Simulation summary

Task: estimate the DFT (LDA) result for TiTaSn4 (No. 140).
Answer: density of electronic states g(E) within roughly 0.4 eV on either side of the Fermi level 0.683 states/eV per atom

Task: estimate the DFT-PBEsol result for Sc2AlSe (No. 166).
Answer: density of electronic states g(E) within roughly 0.4 eV on either side of the Fermi level 0.436 states/eV per atom